Calculated properties

We ran MACE-MPA-0 (machine-learned potential) on Ta2RuNiSn2 (space group I-42d) and found that its elastic constant C44 is 49.45 GPa, its Poisson's ratio νH in the Hill approximation is 0.361, its polycrystalline longitudinal elastic wave velocity vl is 4.820 km s⁻¹, its shear sound speed (polycrystalline) is 2.248 km s⁻¹ and its θD from elastic constants is 283.4 K.
We ran r2SCAN meta-GGA on oxygen-site phosphorus (next to 1 Ni and 3 Ti) in NiTi2O5 (space group Cmcm) (1 in 30) and found that its total spin moment per cell is 11 Bohr magnetons and its highest spin magnetic moment among all atomic sites is 1.652 Bohr magnetons.
When Al substituting for Co (11-fold site) in CuCo2Ge2 (space group P2/c) (1 in 12) is calculated with r2SCAN meta-GGA, the N(E) within ~0.4 eV of EF is 0.455 states/eV per atom, the spin polarisation in the vicinity of the Fermi level is -5.14 %, the total spin moment per cell is 4.144 Bohr magnetons and the highest spin magnetic moment among all atomic sites is 0.881 Bohr magnetons.
We ran DFT (PBEsol) on alpha-WO3 (space group P4/nmm) and found that its GH is 100.0 GPa, its VRH-averaged elastic modulus E is 254.7 GPa, its elastic constant C11 is 351.4 GPa, its elastic constant C12 is 207.5 GPa, its elastic constant C13 is 100.2 GPa and its elastic constant C44 is 60.82 GPa.
We ran HSE06 hybrid DFT on the (110) surface of Cr5Mn (space group C2/m) (10.6 Å film) and found that its N(E) within ~0.2 eV of EF is 0.603 states/eV per atom.
When W substituting for V (13-fold site) in V3Pd2 (space group I4/mmm) (1 in 15) is calculated with r2SCAN-L (remark: doubtful: it includes the strain energy of another functional's geometry), the substitution energy is 0.53 eV.
When arsenic-site tellurium in BiAsSe (space group Pnma) (1 in 8) is calculated with r2SCAN+SOC, the N(E) within ~0.4 eV of EF is 0.207 states/eV per atom.
When Ga2GeS(110) (space group I-42d) (4.0 Å film) is calculated with HSE06 hybrid DFT, the computed band gap is 2.08 eV.
When Cs2AgAuBr5Cl (space group Fmm2) is calculated with r2SCAN meta-GGA, the atomic volume is 33.6 Å^3/atom.
We ran r2SCAN meta-GGA on a neutral Te-on-In antisite in BaIn2Te4 (space group I422) (28-atom cell) and found that its total spin moment per cell is 1 Bohr magnetons and its highest spin magnetic moment among all atomic sites is 0.292 Bohr magnetons.
We ran DFT (PBEsol) on titanium-site iridium in Cr3Si-type Ti3Pt (1 in 24) and found that its N(E) within ~0.4 eV of EF is 1.069 states/eV per atom.
We ran r2SCAN meta-GGA on arsenic-site tin in Bi3AsS3 (space group P21/m) (1 in 4) and found that its a-axis length is 8.390 Å, its unit-cell parameter b is 4.144 Å, its unit cell dimension c is 11.67 Å, its average nearest-neighbor distance at the 6-coordinate dopant site is 3.076 Å and its volumetric strain based on volume per atom is 1.331 %.
We ran DFT (PBEsol) on the (110) surface of Au2GeBi2 (space group P-1) (7.7 Å film) and found that its average nearest-neighbour interatomic distance is 2.716 Å, its distance between the top and bottom atomic planes of the slab is 6.498 Å and its minimum distance between any two atoms is 2.568 Å.
When a neutral fluorine vacancy defect (site 1 of 3) in a sheet of In3SeF7 (33-atom cell) is calculated with N12 (remark: doubtful), the electron work function is 4.23 eV.
When HC2N3(110) (space group Cmc21) (7.7 Å film) is calculated with DFT-LDA (remark: doubtful: it includes the strain energy of another functional's geometry), the γ_surf is 0.66 J/m2.
When germanium-site tin in Ca2Cu3Ge (space group P63/mmc) (1 in 6) is calculated with r2SCAN+D3(BJ)-ATM, the N(E) within ~0.4 eV of EF is 0.394 states/eV per atom.